Calculated properties

| Crystal | Functional | Remark | Result |
|---|---|---|---|
| Mo(CO)₂* → Mo(CO)* + CO* on Mo(111) | harmonic transition-state theory on r²SCAN+rVV10//rev-vdW-DF2 | the same calculation in rev-vdW-DF2 missed its lab check on barriers; the saddle has no imaginary mode on a rigid slab | base-10 logarithm of the forward reaction rate constant in s⁻¹ at 200 °C 9.9; base-10 logarithm of the forward reaction rate constant in s⁻¹ at 300 °C 10.6; base-10 logarithm of the forward reaction rate constant in s⁻¹ at 400 °C 11.0; common logarithm of the rate constant of the back reaction in s⁻¹ per site, at 300 °C and unit coverages 10.3 |
| the reaction H2* + Cl* → HCl* + H* on Mo/N-terminated β-Mo2N(001) | harmonic transition-state theory on RPBE//rev-vdW-DF2 | - | log10 k_fwd (s⁻¹ per site, unit coverages) at 200 °C -1.8; log10 k_fwd (s⁻¹ per site, unit coverages) at 300 °C 1.0; log10 k_fwd (s⁻¹ per site, unit coverages) at 400 °C 3.0; common logarithm of the rate constant of the back reaction in s⁻¹ per site, at 300 °C and unit coverages 12.4 |